crystal, case, theory, result
the product complex of the gas-phase ligand exchange Ti(N(CH3)2)4 + AlI3 → Ti(N(CH3)2)3I + Al(N(CH3)2)I2, singlet, ωB97X-D3(BJ), d(Al–N) for the bond formed by the reaction 1.89 Å; MBO of the Al–N bond that forms in the reaction 0.75
the gas-phase silylation Al(N(CH3)2)3 + Si2H6 → Al(N(CH3)2)2(SiH3) + SiH3N(CH3)2, -, ωB97X-D3(BJ), distance between the Al and N atoms of the reacting bond in the first reactant 1.78 Å; Mayer bond order (MBO) of the reactive Al–N bond in the first reactant 1.11; first reactant's Hirshfeld charge on aluminum 0.58 e; interatomic distance of the second reactant's Si–Si bond involved in the reaction 2.33 Å; order of the reacting silicon-silicon bond in the second reactant from Mayer analysis 0.95; Hirshfeld charge q(Si) at the reaction centre of the second reactant 0.2 e